wurtzite AlN (P6_3mc), Al(N), net spin 0 μB at charge +4 and 1 μB at charge +3 by r2SCAN meta-GGA (remark: the same atoms are lower as another defect; one charge is never the lowest (negative U); an unsure charge correction; this method missed its lab check) → ε(+4/+3) − E_v 1.90 eV, E_c − ε(+4/+3) 3.01 eV
ordered Ga0.5Al0.5Sb (P-4m2), Hf(Ga), an ordered alloy by r2SCAN+rVV10 → unpaired-electron count n_unp at a net charge of +1 0.0, unpaired-electron count n_unp at a net charge of 0 1, Hf site-projected magnetic moment inside the PAW augmentation sphere, defect charge 0 0.47 μB
α-cristobalite SiO2(101) with 4.9 Q³ silanols/nm², V atom (in Cl2HOV; bonded to O and 2 Cl, and to 2 O of the surface) of the adsorbed product of the step O-VCl3* + H2O + H2O → O-VCl2(OH)* + HCl + H2O (earlier: VCl4 binds at O-H and loses Cl as HCl), coverage 0.61 per nm² by PBEsol ΔSCF on r2SCAN+rVV10 geometries (remark: its lab check passed, but had no case like this; its calibration, in a metal, may not carry over; the product may have lower forms; less sure, as electrons probably drifted into a level that the hole pulls down; about the mean of a spin-split line; less sure for a transition metal in a compound) → BE(V 2p3/2) relative to E_vac of the surface prior to adsorption (single-line experimental calibration) 522.25 eV
EtSH adsorbed on Ge(111), with one H on each top Ge atom, coverage 0.80 per nm², intact by r2SCAN+rVV10 (remark: not checked against measurements) → adsorbate binding energy E_b (more negative = stronger binding) -0.26 eV
Si(100)-(2×1) passivated with one H per dimer atom (two per dimer), etch step (*Si)SiBr3 + Br(g) → *Si• + SiBr4(g) (Br• breaking the last Si-Si back bond; once the site has reacted with 2 HBr), 1.18 nm² cell by r2SCAN+rVV10 (remark: this method missed its lab check on barriers; a barrierless path may exist; semilocal DFT tends to lower or remove radicals' barriers; the path was followed in a higher electronic state; without the halogen atom's spin-orbit coupling) → relative energy of the transition state, with the separated reactants as zero 0.21 eV
amorphous In-Ga-Zn oxide (In:Ga:Zn = 4:1:1), O atom (bonded to 4 In; 3.48 Å from the defect) at an O vacancy (charge 0; the missing O was bonded to 4 In; nearest metals In at 1.9 Å, In at 2.2 Å, In at 2.3 Å, In at 2.7 Å and In at 3.9 Å) by r2SCAN meta-GGA (remark: not checked against measurements; a learned potential made the glass; with the core hole its sign may differ) → O 1s XPS binding energy shift (initial-state approximation) referenced to the mean of all O sites in the defect-free film 0.13 eV, O 1s BE shift (initial state only, same atom, defective minus pristine) 0.07 eV
wurtzite Al0.67Sc0.33N(0001) capacitor with short-circuited Pt(111) electrodes, 8 cation planes thick, ordered alloy with zigzag chains of the rarer cation, fcc Pt strained to fit the film, single domain, with In in place of all the outermost cations at its top interface, polarized toward the top interface by spin-polarized r2SCAN+rVV10 on geometries relaxed without spin (remark: the same calculation in HSE06 missed its lab check; a band edge is near the Fermi level in r2SCAN+rVV10, so carriers may spill into the film) → Φ_n (P pointing away from the interface) 2.00 eV, n-type SBH (polarization into the interface) 3.37 eV, E_F − E_V at the interface that the polarisation points away from 1.44 eV, hole SBH at the interface on the head side of the polarization vector 0.07 eV
beta-Si3N4, Ir(i), charge +3, atom: Si with 4 N at 1.69 to 1.80 Å, 2.8 Å from the defect by HSE06 ΔSCF on r2SCAN geometries (remark: such values missed their lab check; the frozen core may make Si's shifts 10 to 20% too large) → Si 2p core-level binding energy shift from the defect-free crystal 1.85 eV